Compound & Symmetry & Functional & Remark & Mixing energy relative to KAcCl$_{4}$ and CsAcCl$_{4}$ in the Fd$\bar{3}$m structure [meV atom⁻¹] \\
\hline
Cs3KAc4Cl16 & R-3m & N12 & doubtful: it includes the strain energy of another functional's geometry & -1.452 \\